Within r2SCAN meta-GGA, the point defect Sb_Sn in a sheet of SeSn (substitution level 1/18) (remark: doubtful: the cells may differ in a second way, such as a distortion that only some of them made, so their differences needn't come from the stated change) is found to have an electron affinity of 3.45 eV.
an ordered In0.5Al0.5Se(010) slab (space group C2/c) (12.1 Å thick film) was studied in r2SCAN+rVV10, where its electron affinity equals 5.23 eV.